| Compound | System | Functional | Remark | Activation energy barrier [eV] |
|---|---|---|---|---|
| clean ZrN(100) surface | etch step *NH2 + *NH → *N + NH3(g) (NH3 forming from NH2 and a neighbouring NH; once the site has reacted with 3 HF), 1.36 nm² cell | rev-vdW-DF2//r²SCAN+rVV10 | not checked against measurements; a higher saddle may lie on the way; its electronic state is in doubt; the initial surface may have a lower form; the saddle covers only a later part of the step | 0.61 |